[r2SCAN+rVV10] polar Pca2₁ phase of Hf0.5Zr0.5O2 with 6.25 cat.% Ti, (111) film at 0% biaxial strain, one quasi-random Hf15Zr15Ti2O64 cell, lowest unconstrained path found for polarization reversal in 32 formula units (remark: not checked against measurements): switching barrier = 47.1 meV per formula unit
[r2SCAN+rVV10] N2 adsorbed on germanium (100)-(2×1) terminated with one H per dimer atom, coverage 0.78 per nm², intact (remark: not checked against measurements): adsorption energy (negative if bound) = -0.12 eV